Compound  Space group  System  Method  Remark  Equilibrium activation energy for diffusion by the Ni vacancy mechanism, relative to its most stable site (Ni-rich limit) [eV]  Equilibrium activation energy Q for diffusion via Al vacancies in the Ni-rich limit, measured from its lowest-energy site [eV]  Equilibrium activation energy Q for diffusion via Ni vacancies in the Al-rich limit, measured from its lowest-energy site [eV]  Equilibrium activation energy for diffusion by the Al vacancy mechanism, relative to its most stable site (Al-rich limit) [eV]
Ni₂Al₃  P-3m1, trigonal  solute Ca atoms, rich limits from the elemental reference phases or the onset of spontaneous vacancy formation, neglecting secondary compound phases  optB86b-vdW on r2SCAN geometries  the same calculation in r2SCAN missed its lab check; this route is in doubt  6.00  2.39  1.88  3.42